{"formula": "As5 Ga4 In2 P1", "sg": "Pmm2", "xc": "B3LYP", "atomic volume [A^3/atom]": 25.3}
{"formula": "Pd3 Ta2", "sg": "Fmmm", "xc": "HSE06", "atomic volume [A^3/atom]": 15.8}
{"formula": "Ba2CrNbSO5", "sg": "I4mm", "xc": "SevenNet-0 (machine-learned potential)", "remark": "not the ground state", "atomic volume [A^3/atom]": 15.2}
{"formula": "Nb2 Pt1", "sg": "I4/mcm", "case": "under biaxial strain of -0.8% in the (001) plane", "xc": "r2SCAN+SOC", "atomic volume [A^3/atom]": 17.5}
{"formula": "NiGaAl", "sg": "F-43m", "xc": "LDA", "atomic volume [A^3/atom]": 14.3}
{"formula": "Nb3 Ru1", "sg": "Fm-3m", "xc": "PBEsol", "atomic volume [A^3/atom]": 16.3}
{"formula": "Bi1 Cl6 In1 Rb2", "sg": "R3", "xc": "CAM-B3LYP", "atomic volume [A^3/atom]": 37.1}
{"formula": "Ag1 As4 Ba4 Li3", "sg": "Imm2", "xc": "PBEsol", "atomic volume [A^3/atom]": 26.4}